| Compound | Symmetry | Case | Method | Remark | Result | lab value |
|---|---|---|---|---|---|---|
| Mn3Pt | Pm-3m | Ru substituting for Mn, 4.17% Ru | GGA-PBEsol | doubtful | lattice parameter a 3.656 Å; average bond length at the dopant site (12 nearest neighbors) 2.589 Å; lattice volume change on a per-atom basis 5.404 % | - |
| Au7Ag5 | C2/m | Pd substituting for Ag (next to 5 Ag and 7 Au), 1 in 15 | r2SCAN meta-GGA | - | lattice parameter a 12.42 Å; b lattice parameter 4.132 Å; cell parameter along the c axis 9.102 Å; average bond length at the dopant site (12 nearest neighbors) 2.887 Å; lattice volume change on a per-atom basis -0.396 % | - |
| ScHf3Al8 | Cm | gallium on the aluminum site (site 2 of 4), substitution level 1/24 | r2SCAN meta-GGA | - | lattice parameter a 9.129 Å; b lattice parameter 5.271 Å; cell parameter along the c axis 9.123 Å; average bond length at the dopant site (6 nearest neighbors) 2.623 Å; lattice volume change on a per-atom basis -0.201 % | - |
| Fe12NiCo2Pt | Pmmm | - | GGA-PBEsol | - | lattice parameter a 5.673 Å; b lattice parameter 5.679 Å; cell parameter along the c axis 5.679 Å | - |
| Ag2HgGeSe2Te2 | C2 | zinc on the silver site, substitution level 1/8 | r2SCAN meta-GGA | - | lattice parameter a 13.49 Å; b lattice parameter 6.222 Å; cell parameter along the c axis 6.194 Å; average bond length at the dopant site (4 nearest neighbors) 2.579 Å; lattice volume change on a per-atom basis 0.051 % | - |
| Sc2AgSi2 | P4/mbm | - | GGA-PBEsol | - | lattice parameter a 6.587 Å; cell parameter along the c axis 3.986 Å | - |
| rock-salt InN | Fm-3m | Mg substituting for In, 12.5% Mg | r2SCAN meta-GGA | - | lattice parameter a 4.628 Å; average bond length at the dopant site (6 nearest neighbors) 2.303 Å; lattice volume change on a per-atom basis -2.186 % | - |
| CuV2F12 | - | oxygen on the fluorine site (site 6 of 6) in a sheet, 8.33% O doping | HSE06 hybrid DFT | - | lattice parameter a 4.920 Å; b lattice parameter 5.324 Å; z_max − z_min of the atomic positions 6.966 Å; avg. dopant–NN distance 1.671 Å; ΔA_atom/A_atom -8.171 % | - |
| Y2IrRh3Ge4 | C222 | lead on the germanium site (next to 1 Ge and 4 Rh), substitution level 1/12 | r2SCAN meta-GGA | - | lattice parameter a 5.847 Å; b lattice parameter 5.845 Å; cell parameter along the c axis 10.44 Å; average bond length at the dopant site (5 nearest neighbors) 2.647 Å; lattice volume change on a per-atom basis 2.350 % | - |
| RhPO5 | C2/c | - | r2SCAN meta-GGA | - | lattice parameter a 6.500 Å; b lattice parameter 8.070 Å; cell parameter along the c axis 6.960 Å | - |
| Mn3B4 | C2/m | - | r2SCAN meta-GGA | - | lattice parameter a 4.204 Å; b lattice parameter 12.88 Å; cell parameter along the c axis 2.943 Å; ρ_calc 6.071 g/cm^3; mean distance to the closest neighbouring atom 1.934 Å; average bond length from Mn to its 7 closest atoms 2.210 Å | Mn3B4 (Immm): density = 6.12 g/cm³ |
| Ti2TaMoSi4 | Pmm2 | - | r2SCAN meta-GGA | - | lattice parameter a 3.240 Å; b lattice parameter 7.870 Å; cell parameter along the c axis 4.693 Å | - |
| TaNbV2O6 | R3 | zirconium on the tantalum site, substitution level 1/4 | r2SCAN meta-GGA | - | lattice parameter a 5.148 Å; cell parameter along the c axis 14.59 Å; average bond length at the dopant site (6 nearest neighbors) 2.119 Å; lattice volume change on a per-atom basis 0.646 % | - |
| SrMn2C2 | I4/mmm | - | r2SCAN meta-GGA | - | lattice parameter a 3.478 Å; cell parameter along the c axis 11.15 Å; ρ_calc 5.455 g/cm^3; mean distance to the closest neighbouring atom 2.204 Å; minimum atomic pair distance r_min 1.989 Å | - |
| RuIrCuAl | P4mm | - | r2SCAN meta-GGA | - | lattice parameter a 2.876 Å; cell parameter along the c axis 6.332 Å | - |
| β-selenious anhydride | - | - | r2SCAN+rVV10 | - | lattice parameter a 5.081 Å; b lattice parameter 4.487 Å; cell parameter along the c axis 7.329 Å | - |